Computed values

formula & symmetry & system & method & remark & result \\
\hline
Zr$_{2}$TiCN$_{2}$ & P3m1 & +1.2% shear strain between [0001] and [1-100] & GGA-PBEsol & - & D(E) averaged from about 0.2 eV below to about 0.2 eV above E$_{F}$ 0.322 states/eV per atom; energy difference ΔE with respect to the unstrained lattice 1.003 meV per atom; stress in shear 2.336 GPa \\
IrCo$_{3}$ & Imm2 & - & GGA-PBEsol & - & D(E) averaged from about 0.2 eV below to about 0.2 eV above E$_{F}$ 1.173 states/eV per atom; average v$_{F}$ 2.619 10⁵ m/s; near-E$_{F}$ spin polarization -9.50 %; largest atomic spin magnetic moment 1.599 Bohr magnetons; MAE per atom (> 0 for easy axis) -0.664 meV per atom; MAE density (easy axis if positive) -9.291 MJ/m³ \\
IrCoRhAl$_{4}$ & Amm2 & -2% biaxial strain in the (001) plane & r2SCAN meta-GGA & - & D(E) averaged from about 0.2 eV below to about 0.2 eV above E$_{F}$ 0.357 states/eV per atom; energy difference ΔE with respect to the unstrained lattice 13.92 meV per atom; half-trace of the in-plane stress tensor (compression negative) -8.247 GPa \\
Pd$_{2}$Cu$_{3}$In$_{2}$ & C2/m & - & GGA-PBEsol & - & D(E) averaged from about 0.2 eV below to about 0.2 eV above E$_{F}$ 0.298 states/eV per atom; Hill shear modulus 33.27 GPa; Hill-averaged Young's modulus 92.50 GPa; ν$_{H}$ 0.390; isotropic aggregate V$_{P}$ 4.272 km s⁻¹; polycrystalline shear wave velocity 1.812 km s⁻¹ \\
purple gold (AuAl$_{2}$) & - & +1% biaxial strain in the (111) plane & r2SCAN meta-GGA & - & D(E) averaged from about 0.2 eV below to about 0.2 eV above E$_{F}$ 0.296 states/eV per atom; average v$_{F}$ 11.06 10⁵ m/s; energy difference ΔE with respect to the unstrained lattice 1.923 meV per atom; half-trace of the in-plane stress tensor (compression negative) 1.869 GPa \\
ZrIr$_{2}$Pt & P4/mmm & - & HSE06 hybrid DFT & - & D(E) averaged from about 0.2 eV below to about 0.2 eV above E$_{F}$ 0.295 states/eV per atom; average v$_{F}$ 8.090 10⁵ m/s \\
CoAu3 & Pm-3m & on the lattice of CoPt3 & MN15-L & - & D(E) averaged from about 0.2 eV below to about 0.2 eV above E$_{F}$ 0.438 states/eV per atom; average v$_{F}$ 5.532 10⁵ m/s; largest atomic spin magnetic moment 2.210 Bohr magnetons \\
PtAuSb$_{2}$ & P$\bar{3}$m1 & - & r2SCAN meta-GGA & - & D(E) averaged from about 0.2 eV below to about 0.2 eV above E$_{F}$ 0.399 states/eV per atom; average v$_{F}$ 7.090 10⁵ m/s \\
Rh$_{4}$Cu$_{2}$In$_{2}$BC & I4/mmm & +6.75% shear strain between [110] and [001] & r2SCAN meta-GGA & - & D(E) averaged from about 0.2 eV below to about 0.2 eV above E$_{F}$ 0.304 states/eV per atom; energy difference ΔE with respect to the unstrained lattice 5.650 meV per atom; stress in shear 2.196 GPa \\
A15 V3Pt & Pm-3n & - & GGA-PBEsol & - & D(E) averaged from about 0.2 eV below to about 0.2 eV above E$_{F}$ 1.371 states/eV per atom; Hill shear modulus 107.0 GPa; Hill-averaged Young's modulus 279.4 GPa; elastic constant C$_{11}$ 432.4 GPa; elastic constant C$_{12}$ 144.1 GPa; elastic constant C$_{44}$ 87.43 GPa \\
UNi$_{4}$Al & F$\bar{4}$3m & - & BEEF-vdW & - & D(E) averaged from about 0.2 eV below to about 0.2 eV above E$_{F}$ 1.681 states/eV per atom \\
Sc$_{5}$Ag$_{4}$Tl & P4/mmm & - & WC & doubtful: the average over energy may be far from the value at the Fermi level itself, and can even change the other way & D(E) averaged from about 0.2 eV below to about 0.2 eV above E$_{F}$ 0.908 states/eV per atom \\
PdNi$_{2}$In & P4/mmm & +2% biaxial strain in the (001) plane & r2SCAN meta-GGA & - & D(E) averaged from about 0.2 eV below to about 0.2 eV above E$_{F}$ 0.757 states/eV per atom; average v$_{F}$ 2.918 10⁵ m/s; near-E$_{F}$ spin polarization -64.60 %; largest atomic spin magnetic moment 0.411 Bohr magnetons; energy difference ΔE with respect to the unstrained lattice 5.353 meV per atom; half-trace of the in-plane stress tensor (compression negative) 2.995 GPa \\
Pt3AgIn2 & P4/mmm & - & GGA-PBEsol & - & D(E) averaged from about 0.2 eV below to about 0.2 eV above E$_{F}$ 0.393 states/eV per atom; Hill shear modulus 35.95 GPa; Hill-averaged Young's modulus 100.9 GPa; elastic constant C$_{11}$ 193.8 GPa; elastic constant C$_{12}$ 157.7 GPa; elastic constant C$_{13}$ 162.2 GPa \\
L12 VRh$_{3}$ & - & +1.6% biaxial strain in the (001) plane, other dimensions held & PBEsol+SOC & doubtful: the average over energy may be far from the value at the Fermi level itself, and can even change the other way & D(E) averaged from about 0.2 eV below to about 0.2 eV above E$_{F}$ 0.647 states/eV per atom \\
TiNbV$_{2}$N$_{4}$ & P4/mmm & +1% biaxial strain in the (110) plane & GGA-PBEsol & - & D(E) averaged from about 0.2 eV below to about 0.2 eV above E$_{F}$ 0.712 states/eV per atom; energy difference ΔE with respect to the unstrained lattice 3.911 meV per atom; half-trace of the in-plane stress tensor (compression negative) 6.784 GPa \\